DFT results

formula, space group, system, method, remark, result
hexagonal Hf6VAs2, P-62m, -, r²SCAN, -, density of states within about 0.2 eV of the Fermi energy 0.691 states/eV per atom
orthorhombic Cu7Zn2Ga2(010) surface, Imm2, thickness t = 16.2 Å, MS-B86bl, -, density of states within about 0.2 eV of the Fermi energy 0.288 states/eV per atom
TiTaNbIr, F-43m, "(110) surface, 6.7 Å film", r²SCAN, -, density of states within about 0.2 eV of the Fermi energy 1.051 states/eV per atom
tetragonal FeCoNi3(110) surface, I4mm, thickness t = 3.5 Å, PBEsol, -, density of states within about 0.2 eV of the Fermi energy 1.540 states/eV per atom; spin polarisation in the vicinity of the Fermi level -74.01 %; highest spin moment of any atom 2.928 μ_B
MgAg3In3, R-3, "(0001) surface, 11.1 Å film", r²SCAN+SOC, doubtful, density of states within about 0.2 eV of the Fermi energy 0.354 states/eV per atom
orthorhombic WMo2Ge6(010) surface, Immm, thickness t = 8.2 Å, r²SCAN, -, density of states within about 0.2 eV of the Fermi energy 0.578 states/eV per atom
Ta4Nb5, P-3m1, -, r²SCAN, -, density of states within about 0.2 eV of the Fermi energy 1.325 states/eV per atom
hexagonal La3IrSn3Ge2, P-62m, -, BLYP, -, density of states within about 0.2 eV of the Fermi energy 0.581 states/eV per atom
Ag, -, "(311)-cut slab, ~10 Å thick, outermost Ag replaced by Al", HSE06, -, density of states within about 0.2 eV of the Fermi energy 0.260 states/eV per atom
monoclinic Pd4Au3Sn2, C2/m, -, optPBE-vdW, -, density of states within about 0.2 eV of the Fermi energy 0.322 states/eV per atom
orthorhombic Co2Ni2GeSi3(110) surface, Fmm2, thickness t = 11.0 Å, r²SCAN, -, density of states within about 0.2 eV of the Fermi energy 0.439 states/eV per atom; highest spin moment of any atom 0.846 μ_B
Sc2Au3Ag, -, "(110)-cut slab, thickness ≈ 12 Å", SG4, -, density of states within about 0.2 eV of the Fermi energy 0.554 states/eV per atom